Calculated properties

Compound	Symmetry	System	Functional	Reduction limit against Li [V]	Capacity for Li of the first step of reduction [mAh/g]
Bi4O18Ti9	P-1	metal: Li	r²SCAN	1.75	78